Simulation summary

BeLi₂F₄ [I4̄2d] was studied in r²SCAN, where its density equals 2.39 g/cm³, its energy above competing phases equals 7 meV/atom and its cohesive energy equals 4.82 eV/atom.
Within r²SCAN, BeMoB [I4₁md] is found to have a net moment of 0.00 μB/atom.
Co₂N [Pnnm] was studied in GGA-PBEsol, where its energy of formation equals -0.06 eV/atom.
Within HSE06, SiBO₃F [P2₁] is found to have a computed band gap of 8.66 eV.
Within r²SCAN, AuYSi [P6₃/mmc] is found to have a density of 8.40 g/cm³, a cohesive energy of 4.99 eV/atom and a states at Fermi level of 0.44 per eV per atom.
LiCo3O4 [P-3m1] was studied in r2SCAN+U, where its largest atomic moment equals 2.37 μB, its magnetisation equals 0.00 T and its lead of parallel spins over the best other order equals -95 meV per magnetic atom.
Within r2SCAN+D4, SbN₂S₂Cl₅ [C2/m] is found to have a computed band gap of 2.34 eV.
TiFeN₂ [I4₁/amd] was studied in r²SCAN, where its volume equals 9.5 Å³/atom.
Within r²SCAN, Co15Ni8B6 [Fm-3m] is found to have a net moment of 0.90 μB/atom.
Within HSE06, RbCs₃O₂ [R3m] is found to have a computed least direct gap of 1.99 eV, a density of 3.98 g/cm³ and an energy above competing phases of 4 meV/atom.
Si₂O₃Br₂ [Ccc2] was studied in r2SCAN+rVV10, where its computed band gap equals 5.43 eV.
NiMn2SbO6 [P1] was studied in r2SCAN+rVV10, where its net moment equals 0.70 μB/atom.
MnYCsSe₃ [Cmcm] was studied in r2SCAN linear response, where its magnon bandwidth by linear response equals 27 meV, its Curie-Weiss temperature by linear response equals -278 K and its magnon speed by linear response equals 16.8 km/s.
LuY2O4I [Cmc21] was studied in HSE06 with spin-orbit coupling, where its computed band gap equals 5.24 eV.
PdFeAgF₆ [P312] was studied in r2SCAN+U, where its energy of formation equals -1.87 eV/atom.
Within r²SCAN, PbCs₂F₆ [P3̄m1] is found to have an electronic permittivity by r2SCAN of 2.34.
Within r2SCAN+rVV10 fit to orders, K2NiOsO6 [Fm-3m] (transition: Néel) is found to have a Curie-Weiss temperature by the fit to orders of -241 K, a magnon bandwidth by the fit to orders of 52 meV and a magnon speed by the fit to orders of 35.7 km/s.
Ir₈Co₈Hf₆Si₇ [Fm3̄m] was studied in r²SCAN, where its density equals 13.67 g/cm³, its energy above competing phases equals 27 meV/atom, its cohesive energy equals 6.48 eV/atom and its states at Fermi level equals 0.36 per eV per atom.
Within GGA-PBE, BeLuSi [P6₃/mmc] is found to have a computed band gap of 0.00 eV.
Within GGA-PBE, Os₂TbSi₂ [I4/mmm] is found to have an energy of formation of -0.71 eV/atom.
NbHfLaO₆ [C2] was studied in GGA-PBE, where its energy of formation equals -3.20 eV/atom.
Within evGW0, TlOF [Imm2] is found to have a computed band gap of 0.60 eV.
Within HSE06, Na3AgCu2O6 [P-1] is found to have a computed least direct gap of 2.55 eV.
CaGd2BeO5 [I4/mcm] was studied in GGA-PBE, where its volume equals 12.0 Å³/atom.